Calculated properties

dicalcium germanide in Pnma was studied in DFT-HSE06, where its calculated least direct gap equals 0.74 eV. CsNaRu2O6 in P-31m was studied in r2SCAN+rVV10, where its calculated least direct gap equals 1.13 eV.